Computed values

Within DFT-r2SCAN, aluminum orthoborate (space group C2/c, No. 15) is found to have an energy of formation of -2.88 eV per atom.

Within r2SCAN+rVV10, C15 Cr₂Ta is found to have a shear modulus of 86 GPa and a Young's modulus of 234 GPa.

Within r2SCAN+D4, a (0001)-oriented Br₂CTi₂ surface (space group P-3m1, No. 164) is found to have a surface energy of 0.12 J/m².

Within DFT-r2SCAN, LiSbO2 (space group C2/c) is found to have a volume of 16.0 Å³ per atom.

Within DFT-r2SCAN, NbO₆Ti₂ (space group I4₁/amd, No. 141) is found to have a largest atomic moment of 0.20 μB, a magnetisation of 0.00 T, a size of the spin polarisation at Fermi level of 0.00 % and a lead of parallel spins over the best other order of -8 meV per magnetic atom.

Within DD-r2SCANH, B₂BeO₄ (space group Pna2₁, No. 33) is found to have a calculated band gap of 12.57 eV.

a (10-11)-oriented Al₃Ga₅O₁₆Zn₄ surface (space group R3m, No. 160) was studied in DFT-r2SCAN (remark: may be polar), where its surface energy equals 1.74 J/m².

monoclinic tridymite (silica) (space group Cc, No. 9) was studied in DFT-r2SCAN, where its static permittivity equals 3.9. Measurements on SiO2 (amorphous) find a static permittivity of 3.9 (298 K).

GaLiO₃Zn (space group P2₁, No. 4) was studied in a calculation of effective masses (r2SCAN on HSE06's structure, without spin-orbit coupling), where its distance from the electrons' edge to the other spin's equals 0.00 eV, its electrons' distance to the next band at their edge equals 4.21 eV, its holes' least distance to the next band, among the states near their edge equals 0.00 eV, its hole mass in the lightest direction equals 2.48 mₑ, its hole mass in the heaviest direction equals 4.54 mₑ and its distance from the holes' edge to the other spin's equals 0.00 eV.

BeBr₄Se₄Zn₅ (space group P-42m, No. 111) was studied in HSEsol, where its volume equals 24.9 Å³ per atom.

O₁₃Si₂W₃ (space group P-1, No. 2) was studied in r2SCAN+U, where its static permittivity equals 40.9.

Within DFT-r2SCAN, AuZn₂ (space group P-62m, No. 189) is found to have a bulk modulus of 108 GPa.